Calculated properties

* C6GdRh (R-3m): r2SCAN net magnetic moment μ 0.00 Bohr magnetons per atom
* AgF2 (Pna21): r2SCAN net magnetic moment μ 0.00 Bohr magnetons per atom